r2SCAN predicts that an In atom (bonded to 6 O at 2.09 to 2.43 Å) in amorphous In-Zn oxide (In:Zn = 5:1) (defect-free, quenched sample 4) (remark: such values missed their lab check, which had only other elements; a learned potential made the glass) has an indium-115 quadrupolar coupling C_Q of 103 MHz and a η (EFG) of 0.23.
LAK on r2SCAN geometries gives an In atom (bonded to 6 O; 3.42 Å from the defect) at an O vacancy (charge +2; the missing O was bonded to 1 In, 1 Ga and 1 Zn; nearest metals In at 2.1 Å, Ga at 2.1 Å, Zn at 2.4 Å, In at 3.2 Å and Ga at 3.3 Å) in amorphous mixed oxide of indium, gallium and zinc in the atomic proportions 3:1:1 (remark: such values missed their lab check, which had only other elements; a learned potential made the glass; the sign means little, as η is near 1) an indium-115 quadrupolar coupling C_Q of 140 MHz.